Computed values

SevenNet-l3i5 (machine-learned potential) run on Ru5Nb3HfTi [Pm] finished: formation energy per atom = -0.41 eV atom⁻¹
LAK run on AlIn4Sb5 [Cm] (remark: doubtful: it includes the strain energy of another functional's geometry) finished: formation energy per atom = -0.29 eV atom⁻¹
MACE-MPA-0 (machine-learned potential) run on Sb4P3Cl3 [Cm] finished: formation energy per atom = -0.26 eV atom⁻¹
DFT-PBEsol run on Sn3PdAu2 [R-3c] finished: formation energy per atom = -0.33 eV atom⁻¹